DFT results

Fr<sub>2</sub>H<sub>6</sub>Pd [Fm-3m, No. 225]; TASK; effective mass of electrons: 1.29 m0